HSE12s run on CsZnBr3 (space group C2/m), (110) surface, 7.7 Å film finished: theoretical direct band gap = 5.314 eV
HSE run on Rb3Na2AuSb2 (space group #166) finished: theoretical direct band gap = 1.795 eV, hole effective mass m_h* harmonically averaged over directions = 0.509 m₀
HSE run on Ba2MgSeO6 (space group #225) finished: theoretical direct band gap = 2.887 eV
GGA-PBEsol run on CuInO3(11-20) (space group #160), film thickness 5.1 Å finished: theoretical direct band gap = 0.202 eV
HSE run on Pb2SO4F2 (space group C2/c), (001) surface, 16.4 Å film finished: theoretical direct band gap = 5.101 eV
DFT-LDA run on Bi3InSb2Te9 (space group #8), sheet, 1-layer finished: theoretical direct band gap = 0.751 eV
r²SCAN+D3(BJ) run on SbAsO3 (space group #14), sheet, layer count 2 finished: theoretical direct band gap = 4.207 eV
HSE run on radium oxide, (11-20) film, thickness: approx. 12 Å finished: theoretical direct band gap = 1.887 eV
SOGGA run on CsScS2 (space group #194) finished: theoretical direct band gap = 2.409 eV
HSE run on ordered Si0.5Ge0.5 (space group #51) finished: theoretical direct band gap = 1.023 eV
HSE run on cesium tetrafluoroarsenite(100) (space group #5), film thickness 11.4 Å finished: theoretical direct band gap = 6.333 eV
HSE run on ordered Ga0.5In0.5As(110) (space group #26), film thickness 3.6 Å finished: theoretical direct band gap = 2.332 eV; vs observed: bulk Ga0.5In0.5As (alloy, F-43m): band gap 0.81 eV
HSE run on YTlGeBr6, (11-20) film, film thickness ~14 Å, plane indexed on the ordered lattice, Cl replacing the outermost Br atoms finished: theoretical direct band gap = 4.180 eV
HSE run on ZrTi2GeO8 (space group #35) finished: theoretical direct band gap = 3.318 eV
HSE run on anti-PbCl2-type dicesium sulfide(001), film thickness 15.4 Å finished: theoretical direct band gap = 2.389 eV
HSE run on K5AuP2(11-20) (space group #166), film thickness 13.9 Å finished: theoretical direct band gap = 0.593 eV
r²SCAN run on SnAt2 (space group P63mc), sheet, 3 layers finished: theoretical direct band gap = 1.554 eV
HISS run on ZrSnO4 (space group C2/c), (001) surface, 3.8 Å film finished: theoretical direct band gap = 5.104 eV
r²SCAN run on ScAgTe2 (space group #10) finished: theoretical direct band gap = 0.980 eV
HSE12s run on Cs2SrZn2Se4 (space group C2/m), (110) surface, 12.2 Å film finished: theoretical direct band gap = 2.972 eV
HSE run on ZrNH(110) (space group #216), film thickness 5.3 Å finished: theoretical direct band gap = 1.970 eV
AM05 run on Mg2HgZnTe4 (space group P3m1), (11-20) surface, 9.0 Å film finished: theoretical direct band gap = 1.975 eV
HSE run on CsAu2P (space group #63) finished: theoretical direct band gap = 1.669 eV
HSE run on BeZn2SeTe2(11-20) (space group #156), film thickness 4.1 Å finished: theoretical direct band gap = 3.599 eV